Calculated properties

According to DFT (LDA), Cr2CoB2 in Immm (remark: doubtful: it includes the strain energy of another functional's geometry) has a ΔEf of -0.44 eV per atom.
At the SCAN level, KBe2BO3Br2 in R32 (remark: doubtful: it includes the strain energy of another functional's geometry) shows a ΔEf of -2.50 eV per atom.